Computed values

formula	symmetry	system	experiment	functional	remark	result
BrNO3	P212121, No. 19	-	-	r2SCAN+rVV10	-	atomic volume 15 Å^3/atom
LaNi2Ga5	Immm	(103) surface	-	PET-MAD	-	ΔE_ads of undissociated H2S (relaxed and computed with an ML potential) -0.94 eV
NbNi4Rh	Cm, No. 8	-	-	r²SCAN	-	incompressibility 224 GPa
Sc3Sb2Se	Immm	-	-	r2SCAN+rVV10	-	magnetic moment per atom 0.0 μ_B/atom
Er3F5O2	Pnma, No. 62	-	-	r2SCAN+rVV10	-	incompressibility 123 GPa
Li2Se2	P-1, No. 2	-	-	r2SCAN+rVV10	-	crystal density 3.44 g/cm^3; E_compound − E_competing phases 56 meV atom⁻¹; energy of cohesion 3.17 eV per atom
C6K2N6Pt	P-31m, No. 162	(10-10) slab	-	r2SCAN+rVV10	-	specific surface energy 0.2 J/m²
SSbSc2	Pnma, No. 62	(101) slab	-	r²SCAN	-	workfunction 3.7 eV
ordered LiTa0.25Nb0.75O3	R3, No. 146	substitutional hafnium impurity at the tantalum site	-	r2SCAN, against HSE06's band edges	-	donor ionization energy 4.05 eV; acceptor level above the VBM 1.06 eV; min(ET − EV, EC − ET) for the deepest defect level 1.06 eV; defect PL peak position 2.68 eV; classical capture barrier height in the configuration coordinate diagram 1.40 eV
BeHg3Te4	I-42m, No. 121	-	-	the study of doping limits (r2SCAN+rVV10, against HSE06's band edges)	-	depth of the n-type pinning level below the bottom of the conduction band 0.07 eV; Fermi-level limit for hole doping, measured upward from the top of the valence band -0.35 eV
Sr3InO	Pm-3m	(211) surface	-	r²SCAN	-	specific surface energy 0.7 J/m²
O6Ta3Ti	R-3, No. 148	-	-	HSE	-	computed minimum direct energy gap 1.37 eV; computed SOC-corrected band gap 1.26 eV
HfZn3	Cmcm	-	-	r²SCAN	-	crystal density 9.91 g/cm^3; E_compound − E_competing phases 5 meV atom⁻¹; energy of cohesion 2.93 eV per atom; Fermi-level density of states 0.34 per eV per atom
Ba4SbAsO	I4mm	(101) surface	-	r2SCAN+rVV10	-	specific surface energy 0.6 J/m²
Ge	-	-	-	derived from HSE06, and from the study of doping limits (r2SCAN, against HSE06's band edges)	-	separation of the n-type and p-type Fermi-level pinning energies 2.87 eV
rock-salt FNa	-	-	band gap 11.5 eV (approximate value)	HSE	-	computed minimum direct energy gap 8.73 eV
In3Sn3Tb2	Pmmm, No. 47	-	-	r2SCAN+rVV10	-	atomic volume 25 Å^3/atom
Bi16NiO48Y15	P1, No. 1	-	-	r²SCAN	the magnetic order is undecided	magnetic moment per atom 0.0 μ_B/atom
Eu4In2N	I41/amd, No. 141	-	-	r²SCAN	-	E_f -0.8 eV per atom
Pb3Se2Te	P-3m1, No. 164	-	-	HSE06 with spin-orbit coupling	-	SOC-included electronic gap at the HSE06 level 0.20 eV; E_inv (HSE06, negative for inverted bands) 0.23 eV
SbSi5Sn18Zr30	R-3m, No. 166	-	-	r²SCAN	-	atomic volume 21 Å^3/atom
ordered Mg0.5Zn0.5Se	Pmn21, No. 31	substitutional lithium impurity at the magnesium site	-	the study of a defect (r2SCAN+rVV10, against HSE06's band edges, with one trapped carrier's self-interaction removed)	-	energy of formation of the defect with the Fermi energy at the gap centre, in the growth limit that favours it 0.07 eV
AgF48Hf8Zn7	P-1, No. 2	-	-	PBE0	-	crystal density 4.63 g/cm^3; E_compound − E_competing phases 5 meV atom⁻¹
C38-type AlGeMn	-	-	-	r²SCAN	-	specific surface energy of the easiest face in its most favourable termination 1.19 J/m²; work function of the most stable termination of the lowest-energy surface 4.80 eV